{"compound": "La3Pt2Sn4", "space_group": "C2/m", "method": "r2SCAN", "volume [Å³ per atom]": 26}
{"compound": "intermetallic Nb3Ir2Pd", "space_group": "P4/mmm, No. 123", "method": "r2SCAN", "volume [Å³ per atom]": 16}
{"compound": "magnesium chromium oxide (MgCr2O6)", "space_group": "Amm2, No. 38", "method": "r2SCAN+U", "volume [Å³ per atom]": 15}
{"compound": "Hf7B4C4", "space_group": "Immm, No. 71", "method": "r2SCAN", "volume [Å³ per atom]": 12}